Simulation summary

InGaZnO₄ (No. 10), N replacing O (NO), Ga and Zn ordered in rows, charge 0, spin 1/2, on the O site with 2 Ga and 2 Zn at a mean 2.03 Å, about Cs symmetry, nucleus: Zn with 1 N at 1.98 Å and 3 O at 1.98 to 2.00 Å, 1.98 Å from the atom with the most spin by DD-PBE0 on HSE06 geometries → ⁶⁷Zn quadrupolar coupling constant CQ -12.4 MHz, spin density integrated over the atom's Voronoi cell 0.004 electrons
zincite (ZnO), defect pair of N replacing O and N replacing O (NO–NO), charge +1, spin 1/2, about C1 symmetry, nucleus: Zn with 3 O at 1.92 to 1.93 Å and 1 N at 2.11 Å, 2.82 Å from the atom with the most spin by PBEsol on HSE06 geometries (remark: this charge is never the stable one) → ⁶⁷Zn quadrupolar coupling constant CQ 40.9 MHz, spin density integrated over the atom's Voronoi cell 0.028 electrons